Computed values

potassium sodium ruthenium oxide (K3NaRu2O8) (space group C2/c) was studied in r2SCAN meta-GGA, where its Ru quadrupolar coupling constant CQ (absolute value) equals 25.1 MHz and its highest Ru NQR frequency equals 6.79 MHz. Within r2SCAN meta-GGA, EuB5O7F3 (space group Cmc21) is found to have an E_form of -2.92 eV/atom. Within r2SCAN+U shifted to the HSE06 gap, iron molybdenum oxide (FeMoO4) (space group C2) is found to have a refractive index at 589 nm for light polarized at 8° to b of 2.39, an index of refraction at 12° to the a-axis for a wavelength of 589 nm of 2.51 and a refractive index approximately perpendicular to (001) at a wavelength of 589 nm of 3.03. Within r2SCAN+rVV10, C14H6Dy2K2O18 (space group P-1) is found to have an average volume of potassium atoms by Bader partitioning of 20.7 Å3, an average volume of dysprosium atoms by Bader partitioning of 12.8 Å3, an average volume of hydrogen atoms by Bader partitioning of 3.3 Å3, an average volume of carbon atoms by Bader partitioning of 6.6 Å3 and an average volume of oxygen atoms by Bader partitioning of 16.0 Å3.